Computed values

## Th₁₆As₂O₂₉ (I-42m), Sc-on-Th substitution
the study of a defect (r2SCAN, along one configuration coordinate) results
defect luminescence FWHM at 300 K: 0.52 eV
Huang-Rhys factor of the defect: 16.5